Crystal & Space group & measured & Functional & Result \\
\hline
BaSrCu$_2$TeSeF$_2$ & P4/nmm, no. 129 & - & hybrid DFT (HSE06) & calculated lowest direct bandgap 2.16 eV; E$_{compound}$ − E$_{competing}$ phases 21 meV/atom \\
AlSI & Pca2$_1$, no. 29 & - & HSE06+D3 & calculated lowest direct bandgap 4.19 eV; calculated band gap including spin-orbit coupling 3.65 eV; density ρ 3.52 g/cm3; E$_{compound}$ − E$_{competing}$ phases 15 meV/atom \\
SrBr2 & Pa-3 & - & hybrid DFT (HSE06) & calculated lowest direct bandgap 5.56 eV \\
Mg2GeO4 & Fd-3m & density 4.38 g/cm³ (spinel); Mg2GeO4 (spinel, Fd-3m): optical gap 5.1 eV (film, spectroscopic ellipsometry) & hybrid DFT (HSE06) & calculated lowest direct bandgap 5.25 eV; density ρ 4.39 g/cm3; E$_{compound}$ − E$_{competing}$ phases -14 meV/atom \\
AgAl$_{27}$Sn$_{14}$Te$_{14}$ & P1, no. 1 & - & HSEsol & calculated lowest direct bandgap 0.76 eV; calculated band gap including spin-orbit coupling 0.66 eV; density ρ 4.32 g/cm3; E$_{compound}$ − E$_{competing}$ phases 108 meV/atom \\
K$_2$Pb$_3$O$_4$ & P1, no. 1 & - & hybrid DFT (HSE06) & calculated lowest direct bandgap 2.34 eV \\
ZnV$_2$O$_4$ & Fd$\bar{3}$m, no. 227 & - & DFT (r2SCAN) & calculated lowest direct bandgap 0.34 eV \\
NiNbF$_8$ & P$\bar{1}$, no. 2 & - & hybrid DFT (HSE06) & calculated lowest direct bandgap 2.05 eV; calculated band gap including spin-orbit coupling 1.95 eV \\